Within DFT (r2SCAN), Tl$_2$Mg$_5$ [Ibam] is found to have a B$_0$ of 43 GPa.
Within r²SCAN+rVV10, La$_8$Ge$_3$AsTe$_4$ [R$\bar{3}$m] is found to have a B$_0$ of 60 GPa.
Within r²SCAN+rVV10, C$_7$H$_{14}$CuN$_4$S$_2$ [P2$_1$] is found to have a B$_0$ of 14 GPa.
Within r²SCAN+rVV10, C$_6$H$_4$Ag$_2$N$_8$ [Pna2$_1$] is found to have a B$_0$ of 29 GPa.
In$_4$IrNiBa$_2$ [Amm2] was studied in DFT (r2SCAN), where its B$_0$ equals 49 GPa.
Co$_8$FeHf$_3$ [R3m] was studied in DFT (r2SCAN), where its B$_0$ equals 185 GPa.
Pd$_6$CrMg [P4/mmm] was studied in DFT (r2SCAN), where its B$_0$ equals 155 GPa.
FeSc$_5$ [C2/m] was studied in DFT (r2SCAN), where its B$_0$ equals 59 GPa.
Ir$_2$SrP$_2$ [C2/c] was studied in DFT (r2SCAN), where its B$_0$ equals 146 GPa.
Within DFT (r2SCAN), Rh$_4$Ni$_2$Hf$_2$B [I4/mmm] is found to have a B$_0$ of 231 GPa.
Ga$_3$Au$_4$Sr$_2$Si [P$\bar{4}$m2] was studied in DFT (r2SCAN), where its B$_0$ equals 80 GPa.
Within DFT (r2SCAN), ZrSc$_2$O [Cmmm] is found to have a B$_0$ of 101 GPa.
Within DFT (r2SCAN), Nb$_2$O$_{13}$Se$_4$ [Pc] is found to have a B$_0$ of 36 GPa.
Ga$_2$CaAs$_2$ [P6$_3$/mmc] was studied in DFT (r2SCAN), where its B$_0$ equals 62 GPa.
Ga$_2$Eu [P6/mmm] was studied in DFT (r2SCAN), where its B$_0$ equals 52 GPa.
cobalt(II) aluminate [P3m1] was studied in r²SCAN+U, where its B$_0$ equals 210 GPa.